Within r2SCAN+U, murdochite (PbCu6O8) is found to have a shear modulus of 42 GPa and a Young modulus of 116 GPa.
InGaO3 (Pna21, No. 33) was studied in r2SCAN, where its net magnetization equals 0.00 μB/atom.
Within HSE06+D3, Cs2AlAsS (C2/m) is found to have a formation energy per atom of -1.06 eV atom⁻¹.
Co3S4 (Fd-3m) was studied in r2SCAN, where its maximum magnetic moment on an individual atom equals 2.00 Bohr magnetons, its magnetisation μ_0M equals 0.00 T and its E(lowest non-FM order) − E(FM) equals -128 meV per magnetic atom.
Within band alignment (HSE06, as a correction to r2SCAN+rVV10), a ZnTi2O2(AsO4)2(100) slab (P21/c, No. 14) (against: Si) (remark: about 0.4 eV less on a face of like energy) is found to have a HSE06 valence band offset E_v(Si) − E_v(material) for the most stable surface of 3.63 eV.
Ti5W4O12(PO4)7 (P1) was studied in r2SCAN+U (remark: the magnetic order is undecided), where its net magnetization equals 0.02 μB/atom.
ReIrSi2 (Fm-3m) was studied in r2SCAN, where its net magnetization equals 0.00 μB/atom.
Within r2SCAN, Sc6Ni3Zn2 (I4/mmm, No. 139) is found to have an incompressibility of 92 GPa.
Within r2SCAN+rVV10, niobium disulphide (P-62c, No. 190) is found to have a cell volume per atom of 20.5 Å³/atom.
Within r2SCAN, WReAlSi3 (Amm2) is found to have a ρ_calc of 9.91 g cm⁻³, a formation energy ΔE_cp relative to the most competing phases of 41 meV/atom, an atomization energy per atom of 5.89 eV atom⁻¹ and a density of states at the Fermi energy of 0.06 per eV per atom.
Within r2SCAN, a Ca3Cu4Zn4(310) slab (I-43m, No. 217) is found to have a γ_surf of 1.07 J/m².
Ac5AsP4 (P63/mmc, No. 194) was studied in r2SCAN+rVV10, where its shear modulus equals 42 GPa and its Young modulus equals 104 GPa.